r2SCAN meta-GGA predicts that RuPt3Al4 (P4/mmm) has a second-order elastic constant C33 of 240.7 GPa, a second-order elastic constant C44 of 102.2 GPa, a Voigt-Reuss-Hill Poisson ratio ν_VRH of 0.338, an aggregate compressional wave velocity V_P of 5.169 km/s, a v_t (polycrystal) of 2.559 km/s and a Debye temperature Θ_D from the average sound velocity of 354.7 K.

r2SCAN meta-GGA gives Zr2MnIr2NiAl2 (P-4m2, No. 115) a second-order elastic constant C33 of 273.4 GPa, a second-order elastic constant C44 of 87.87 GPa, a Voigt-Reuss-Hill Poisson ratio ν_VRH of 0.324, an aggregate compressional wave velocity V_P of 5.444 km/s, a v_t (polycrystal) of 2.780 km/s and a Debye temperature Θ_D from the average sound velocity of 376.1 K.